When W3Ta2CN4 in P3m1, trigonal is calculated with HSE06, the V/N is 10.3 Å³ per atom.
We ran HISS+SOC on CuLaOS in Cmme, orthorhombic and found that its computed band gap is 2.82 eV. Experiment gives CuLaOS (1111) a band gap of 3.1 eV (p-type).
When SnCuZr in P63mc, hexagonal (+0.5% biaxial strain parallel to (0001)) is calculated with r2SCAN (remark: without LO-TO splitting), the highest optical phonon frequency at Γ is 206 cm⁻¹.
We ran PET-OMat-S (machine-learned potential) on BaAgSn3 in I4mm and found that its C44 is 17.75 GPa, its Hill-averaged Poisson ratio is 0.355, its aggregate compressional wave velocity VP is 3.017 km s⁻¹, its polycrystalline transverse sound velocity is 1.429 km s⁻¹ and its Debye temperature from elastic constants is 154.3 K.